First-principles data

Q: What does HSE06 on r2SCAN geometries give for Al substituting for Si at an undissociated screw dislocation in CSi (No. 216) (Burgers vector 1/2⟨110⟩, line along ⟨110⟩, core structure: glide set, reconstructed with a double period, one defect per 12.3 Å of line) (remark: the same calculation in r2SCAN missed its lab check in Si)?
A: The binding energy to the dislocation (positive if they attract, charge -1) is 0.56 eV.

Q: What does HSE06 on r2SCAN geometries give for Te_Ge at the 90° Shockley partial in Ge (No. 227) (Burgers vector 1/6⟨112⟩, line along ⟨110⟩, glide plane (111), core structure: glide set, with the double-period reconstruction, one defect per 16.1 Å of line) (remark: the same calculation in r2SCAN missed its lab check in Si; an electronic state is unsure)?
A: The binding energy to the dislocation (positive if they attract, Fermi level 0.04 eV above the valence band) is 0.46 eV and the binding energy to the dislocation (positive if they attract, Fermi level 0.61 eV above the valence band) is 1.17 eV.

Task: estimate the DFT (r2SCAN) result for Zn_Si at the 30° Shockley partial in Si (No. 227) (Burgers vector 1/6⟨112⟩, line along ⟨110⟩, glide plane (111), core structure: glide set, with its core atoms paired along the line, one defect per 15.4 Å of line) (remark: this method missed its lab check).
Answer: binding energy to the dislocation (positive if they attract, Fermi level at mid-gap, charge 0 at the core and -1 in the bulk) 0.82 eV, binding energy to the dislocation (positive if they attract, charge 0) 1.05 eV, binding energy to the dislocation (positive if they attract, charge -1) 0.75 eV and binding energy to the dislocation (positive if they attract, charge -2) 0.41 eV

Q: What does DFT (r2SCAN) give for interstitial Be at the threading screw (c-type) dislocation in GaN (P63mc) (Burgers vector [0001], line along [0001], lowest core structure found, one defect per 10.4 Å of line) (remark: this method missed its lab check in Si)?
A: The binding energy to the dislocation (positive if they attract, Fermi level at mid-gap, charge 0 at the core and +2 in the bulk) is 2.98 eV and the binding energy to the dislocation (positive if they attract, charge +2) is 2.42 eV.